DFT results

1. Mg2HfTiO6 [I4/m]: GGA-PBEsol density 5.515 g/cm³, mean distance to the nearest neighbour 2.006 Å, lattice constant a 5.385 Å, lattice constant c 7.704 Å, mean distance from the Mg site to its 12 nearest neighbours 2.731 Å
2. VPtS4 [P2/m]: PBE+D3(BJ) density 5.968 g/cm³, mean distance to the nearest neighbour 2.372 Å, lattice constant a 5.118 Å, lattice constant b 3.404 Å, lattice constant c 5.976 Å, β of the conventional cell 90.10 °
3. PbZn2SeTe2 [Imm2]: r²SCAN density 5.843 g/cm³, mean distance to the nearest neighbour 2.655 Å, lattice constant a 4.304 Å, lattice constant b 4.449 Å, lattice constant c 19.95 Å, mean distance from the Zn site to its 4 nearest neighbours 2.622 Å
4. MgZn3O4 [Pmm2]: GGA-PBE density 4.788 g/cm³, mean distance to the nearest neighbour 1.994 Å, lattice constant a 3.277 Å, lattice constant b 6.537 Å, lattice constant c 4.605 Å, mean distance from the O site to its 4 nearest neighbours 2.001 Å
5. B1-MoN [Fm-3m]: GGA-PBEsol density 9.224 g/cm³, mean distance to the nearest neighbour 2.147 Å, lattice constant a 4.294 Å, mean distance from the Mo site to its 6 nearest neighbours 2.147 Å; vs lab value: MoN (B1, Fm-3m): a = 4.25 Å (film, approximate, from (200) spacing, ion beam deposited); MoN (hexagonal): density 9.2 g/cm³ (298 K)
6. ordered Nb0.5Ta0.5CrN [P4mm]: GGA-PBE (remark: doubtful) density 10.02 g/cm³, mean distance to the nearest neighbour 2.084 Å, lattice constant a 3.020 Å, lattice constant c 7.376 Å, mean distance from the Ta site to its 5 nearest neighbours 2.188 Å
7. Mg2STe [Cm]: r²SCAN density 3.127 g/cm³, mean distance to the nearest neighbour 2.535 Å, lattice constant a 28.04 Å, lattice constant b 4.276 Å, lattice constant c 7.402 Å, β of the conventional cell 94.53 °
8. TaVN2 [Imm2]: r²SCAN density 11.09 g/cm³, mean distance to the nearest neighbour 2.116 Å, lattice constant a 2.860 Å, lattice constant b 11.07 Å, lattice constant c 4.914 Å, mean distance from the V site to its 6 nearest neighbours 2.142 Å